[DFT (PBEsol)] PtPd3Ge2Si2 in P4mm, tetragonal: lattice constant a = 3.408 Å, lattice constant c = 10.16 Å, density = 10.07 g/cm³, mean distance to the nearest neighbour = 2.472 Å, mean distance from Pd to its 6 nearest neighbours = 2.565 Å
[DFT (r2SCAN)] A15 Mo3Ge, Zn on the Mo site (ZnMo), substituted fraction x = 1/24: lattice constant a = 4.940 Å, mean distance from the doped site to its 14 nearest neighbours = 2.869 Å, change in volume per atom = 0.014 %
[DFT (r2SCAN)] Nb3S in Pm-3n, cubic: lattice constant a = 5.055 Å, density = 7.988 g/cm³, mean distance to the nearest neighbour = 2.602 Å, mean distance from S to its 12 nearest neighbours = 2.826 Å
[DFT (PBEsol)] MgV2O6 in C2/m, monoclinic, Sn on the vanadium site (Sn_V), substituted fraction x = 1/12 (remark: doubtful: a label or description may not fit the structure that was computed): lattice constant a = 9.919 Å, lattice constant b = 3.475 Å, lattice constant c = 7.030 Å, mean distance from the doped site to its 5 nearest neighbours = 2.008 Å, change in volume per atom = 1.191 %
[DFT (r2SCAN)] MgHfNiCu in F-43m, cubic, Co on the Cu site (CoCu), substituted fraction x = 1/8: lattice constant a = 6.214 Å, mean distance from the doped site to its 8 nearest neighbours = 2.656 Å, change in volume per atom = -0.627 %
[DFT (r2SCAN)] Cu2ZnSnS4 in I-4, Pt substituting for Cu (site 2 of 2), 1 in 8: lattice constant a = 5.418 Å, lattice constant c = 10.89 Å, mean distance from the doped site to its 4 nearest neighbours = 2.364 Å, change in volume per atom = 0.769 %
[DFT (r2SCAN)] CaAgCu4 in F-43m, cubic: lattice constant a = 7.109 Å
[DFT (r2SCAN)] Sr3Sc2Cu2O5Se2 in I4/mmm, Sb substituting for Se, 1 in 4: lattice constant a = 4.106 Å, lattice constant c = 27.26 Å, mean distance from the doped site to its 4 nearest neighbours = 2.561 Å, change in volume per atom = 2.511 %
[r2SCAN+D3(BJ)] Zr2Pt2SSe7 in P3m1, trigonal: lattice constant a = 3.725 Å, lattice constant c = 22.69 Å
[DFT (PBEsol)] Sr2Rh4CuSb3 in C222, Pt substituting for Rh (site 1 of 3), 1 in 12: lattice constant a = 6.135 Å, lattice constant b = 6.121 Å, lattice constant c = 10.90 Å, mean distance from the doped site to its 4 nearest neighbours = 2.665 Å, change in volume per atom = 0.340 %
[DFT (r2SCAN)] Zn3SbI3 in Pm, monoclinic, Ge on the Sb site (GeSb), substituted fraction x = 1/4: lattice constant a = 7.235 Å, lattice constant b = 4.240 Å, lattice constant c = 7.650 Å, mean distance from the doped site to its 4 nearest neighbours = 2.387 Å, change in volume per atom = -2.244 %
[DFT (r2SCAN)] Mg2TaN3 in C2/m, monoclinic, Sn on the Ta site (SnTa), substituted fraction x = 1/6: lattice constant a = 5.361 Å, lattice constant b = 9.274 Å, lattice constant c = 5.374 Å, mean distance from the doped site to its 6 nearest neighbours = 2.183 Å, change in volume per atom = 0.922 %